* cubic NaCaCu2H6 in Fm-3m: r²SCAN net magnetization 0.00 μB/atom
* LaBiTe in P4/nmm: r²SCAN+rVV10 net magnetization 0.00 μB/atom
* rhombohedral Ti2V5C4N3 in R-3m: r²SCAN net magnetization 0.00 μB/atom
* hexagonal Ra2PbTiO6 in P6_3/mmc: r²SCAN net magnetization 0.00 μB/atom
* orthorhombic LiSc2CoC4 in Immm: r²SCAN net magnetization 0.00 μB/atom
* Ni2RhIr2 in Cmcm: r²SCAN (remark: the magnetic order is undecided) net magnetization 0.49 μB/atom
* cubic ZrW3O8 in Pm-3m: r²SCAN+U net magnetization 0.50 μB/atom
* tetragonal ZrNb3Ge2 in I4mm: GGA-PBEsol net magnetization 0.00 μB/atom